{"compound": "PbSn4Se5", "space_group": "C2/m", "system": "(100) facet, slab thickness = 6.1 Å", "method": "HSE06", "remark": "doubtful: the cells may differ in a second way, such as a distortion that only some of them made, so their differences needn't come from the stated change", "ionization potential [eV]": 5.10}
{"compound": "BeZn3Se4", "space_group": "R3m", "system": "(11-20) facet, slab thickness = 5.8 Å", "method": "r2SCAN+rVV10", "ionization potential [eV]": 6.03}
{"compound": "CsHS2O7", "space_group": "P-1", "system": "(001) facet, slab thickness = 8.6 Å", "method": "TASK", "ionization potential [eV]": 7.37}
{"compound": "BaAg2VS4", "space_group": "I222", "system": "(010) facet, slab thickness = 7.0 Å", "method": "r²SCAN", "ionization potential [eV]": 4.96}
{"compound": "SrCdAsI", "space_group": "R-3m", "system": "atomically thin sheet, thickness 1 layer", "method": "r²SCAN", "ionization potential [eV]": 5.70}
{"compound": "RbGeO6I", "space_group": "P312", "system": "(11-20) facet, slab thickness = 10.1 Å", "method": "LDA", "ionization potential [eV]": 6.61}
{"compound": "Cd2Zn3S5", "space_group": "Cm", "system": "(010) facet, slab thickness = 3.9 Å", "method": "WC", "ionization potential [eV]": 6.13}
{"compound": "PbClBr", "space_group": "Pnma", "system": "(010) surface, 9.1 Å film", "method": "r²SCAN", "ionization potential [eV]": 7.17}
{"compound": "ScSeCl", "space_group": "Pmmn", "system": "sheet, 3 layers", "method": "EV93", "ionization potential [eV]": 5.85}
{"compound": "BaSiTe3", "space_group": "P-1", "system": "(010) surface, 7.7 Å film", "method": "SCAN", "ionization potential [eV]": 5.28}
{"compound": "Ge3Se2Te", "space_group": "P2_1/m", "system": "(010) facet, slab thickness = 6.1 Å", "method": "LDA", "ionization potential [eV]": 4.83}
{"compound": "RbLiRuF6", "space_group": "P312", "system": "(11-20) facet, slab thickness = 7.9 Å", "method": "HSE06", "ionization potential [eV]": 7.12}
{"compound": "HfSn2S6", "system": "sheet", "method": "r2SCAN+rVV10", "ionization potential [eV]": 7.19}
{"compound": "Ga2Al2NP3", "space_group": "P3m1", "system": "(11-20) facet, slab thickness = 5.5 Å", "method": "SCAN+rVV10", "ionization potential [eV]": 5.81}
{"compound": "Pb2SeTe", "space_group": "I4_1/amd", "system": "(100) facet, slab thickness = 12.6 Å", "method": "LDA", "ionization potential [eV]": 4.72}
{"compound": "RbAgC2", "space_group": "P4/mmm", "system": "(110) facet, slab thickness = 9.5 Å", "method": "HISS", "ionization potential [eV]": 5.93}
{"compound": "ZrTiO4", "system": "(110)-oriented film, approximately 7 Å in thickness, {100}-oriented in the parent tetragonal frame, sulfur in place of the outermost oxygen", "method": "MS-B86bl", "ionization potential [eV]": 6.83}
{"compound": "K2NaScF6", "space_group": "I4/m", "system": "(100) facet, slab thickness = 8.9 Å", "method": "optPBE-vdW", "ionization potential [eV]": 6.98}
{"compound": "Ag2PdCoF6", "space_group": "P-1", "system": "(110) surface, 6.4 Å film", "method": "r²SCAN", "ionization potential [eV]": 6.89}
{"compound": "Ni2Ge3O8", "space_group": "C2/m", "system": "(110) facet, slab thickness = 9.8 Å", "method": "r²SCAN", "ionization potential [eV]": 6.60}
{"compound": "CdO", "system": "(101)-oriented film, thickness ~10 Å, Zn replacing the outermost Cd atoms", "method": "PBEsol", "ionization potential [eV]": 5.77}
{"compound": "RbSnCl3", "space_group": "P2_1/m", "system": "(100) facet, slab thickness = 11.0 Å", "method": "r²SCAN", "ionization potential [eV]": 6.21}
{"compound": "Ga6Se5S", "space_group": "Cm", "system": "atomically thin sheet, N = 2 layers", "method": "r2SCAN+D3(BJ)", "remark": "doubtful", "ionization potential [eV]": 5.82}
{"compound": "RbTlCdSe2", "space_group": "C2/m", "system": "(010) surface, 6.6 Å film", "method": "PBEsol+D3(BJ)", "ionization potential [eV]": 3.92}